{"formula": "SiO2/Si3N4", "case": "Si atom (bonded to 4 N at 1.79 to 1.88 Å and 1 Si at 2.40 Å; bonded to the added Si; 6.2 Å into the amorphous Si3N4 from the other interface) at interstitial Si (charge 0; 6.6 Å into the amorphous Si3N4 from the interface) in a stack", "xc": "HSE06", "remark": "one small model of the interface; includes a wider rearrangement of the stack; a bond of the stack has broken", "IAO-derived net atomic charge q(Si) in the ground state [e]": 1.21}
{"formula": "Ni2Si", "sg": "Pnma", "case": "Co2Si-type structure, axes b < a < c, in shear on (101) along [010], other stresses relaxed", "xc": "r²SCAN", "modulus of rigidity at low strain [GPa]": 77}
{"formula": "Mg and Zr co-doped wurtzite AlN (16.7% and 16.7% of cation sites, respectively)", "case": "(0001) thin film, 0% epitaxial strain, one Al32Mg8Zr8N48 SQS supercell, lowest unconstrained path found for ferroelectric switching of 48 f.u.", "xc": "PBEsol", "remark": "not checked against measurements", "switching barrier Eb [meV per formula unit]": 60.1}
{"formula": "initially bare cubic TaN(100), then modified (N replaced by O: 7.8 per nm²)", "case": "recoil ejection of O from the surface, outermost O atom with 2 O-Ta bonds to the surface, 9.367 eV recoil along the outward surface normal, 0.77 nm² cell, 0 K, single trajectory", "xc": "r²SCAN molecular dynamics", "potential energy change at 5.24 fs [eV]": 1.88, "potential energy change at 11.57 fs [eV]": 5.08, "potential energy change at 20.23 fs [eV]": 6.94, "potential energy change at 29.6 fs [eV]": 7.82, "potential energy change at 44.1 fs [eV]": 8.37, "potential energy change at 60.89 fs [eV]": 8.57}
{"formula": "beta-trisilicon tetranitride", "case": "Ir at the Si position, charge -2, spin 1/2, about C1 symmetry, nucleus: Ir with 5 N at 2.01 to 2.43 Å, part of the defect and with the most spin", "xc": "PBEsol on HSE06 geometries", "remark": "transition-metal guests' couplings missed their lab check; the ground state is unsure; the orbital term is left out, and may be large; the isotropic part lacks core polarization", "anisotropic ¹⁹³Ir hyperfine constant b (A∥ = a + 2b) [MHz]": 24.9}
{"formula": "Ga-Zn-O in the amorphous phase (Ga:Zn at. ratio 5:1)", "case": "O atom (bonded to 3 Ga; 3.39 Å from the defect) at interstitial H (charge +1; as a hydroxyl; nearest metals Ga at 2.4 Å, Zn at 2.5 Å, Ga at 3.0 Å, Ga at 3.1 Å and Ga at 3.2 Å)", "xc": "r²SCAN", "remark": "not checked against measurements; a learned potential made the glass; without the cell's charged background, about 0.2 eV higher per unit of positive charge; with the core hole its sign may differ", "initial-state chemical shift of the O 1s binding energy from its mean in the defect-free film [eV]": 0.15, "initial-state contribution to the O 1s binding energy shift, referenced to the same atom with no defect present [eV]": 0.11}
{"formula": "In-Ga-O in the amorphous phase (In:Ga at. ratio 1:5)", "case": "Ga atom (bonded to 4 O at 1.84 to 1.92 Å), pristine, quenched model 5", "xc": "r²SCAN", "remark": "such values missed their lab check; a learned potential made the glass", "NQCC C_Q for Ga-71 [MHz]": 20.1, "asymmetry parameter of the nuclear quadrupole interaction": 0.66}
{"formula": "Σ3 (22-1)/(001)[1-10] asymmetric tilt grain boundary in fcc Cu", "case": "uniaxial strain along the GB normal at 0 K with no lateral strain, 42-site bicrystal supercell, shortest dimension 2.5 Å, 13 Å between GBs, E_cut = 450 eV, zero strain at the clean bicrystal length, positive in tension", "xc": "PBEsol", "axial stress at an applied strain of 0% [GPa]": -0.6, "axial stress at an applied strain of 3% [GPa]": 3.8, "axial stress at an applied strain of 6% [GPa]": 8.6, "axial stress at an applied strain of 9% [GPa]": 13.0, "axial stress at an applied strain of 12% [GPa]": 16.5, "axial stress at an applied strain of 15% [GPa]": 19.5}
{"formula": "amorphous Ga2O3", "case": "O atom (bonded to 3 Ga; to 4 Ga without the defect; 3.39 Å from the defect) at an O vacancy (charge 0; the missing O was bonded to 2 Ga; nearest metals Ga at 1.4 Å, Ga at 1.6 Å, Ga at 2.7 Å, Ga at 3.6 Å and Ga at 3.6 Å)", "xc": "HSE06 on r²SCAN geometries", "remark": "such values missed their lab check; a learned potential made the glass", "¹⁷O quadrupolar coupling constant C_Q [MHz]": 4.74}
{"formula": "initially bare Mo(110), then modified (added Br: 7.2 per nm²)", "case": "recoil ejection of Br from the surface, kick along the outward normal to the Br atom, which has 3 Br-Mo bonds to the surface and is outermost, 0.84 nm² cell at 0 K", "xc": "PBEsol on r²SCAN geometries", "remark": "the same calculation in r2SCAN missed its lab check on differences between elements' cohesive energies", "vertical dissociation energy for removing a neutral bromine atom at fixed geometry [eV]": 4.01}
{"formula": "O/Nb(110) with 3.3 O atoms nm⁻² adsorbed on the originally clean surface", "case": "reaction 1/2 O2(g) → O(surface), 0.92 nm² supercell", "xc": "RPBE//r²SCAN+rVV10", "remark": "r2SCAN+rVV10 missed its lab check", "mean differential reaction energy over the range from zero to this coverage [eV]": -4.52, "coverage-averaged reaction energy, 1.1 nm⁻² → this coverage [eV]": -4.57}
{"formula": "bare α-Al2O3(0001)", "case": "etch step NF3(g) → F (on 1 Al) + NF2 (on 1 O), with the surface's O-Al and O-Al formed (NF3 breaking its N-F bond), 1.37 nm² cell", "xc": "HSE06-D3(BJ)//r²SCAN+rVV10", "remark": "not checked against measurements; a lower path may exist", "intrinsic barrier from the adsorbed state [eV]": 0.45, "TS energy relative to separated reactants [eV]": -0.11, "reverse activation energy [eV]": 1.74, "effective activation energy Ea,eff (largest uphill climb from any state to a later one) [eV]": 0.45}